DFT results

According to PBE+D3(BJ), SrInBi [P63/mmc] has a computed band gap of 0.00 eV.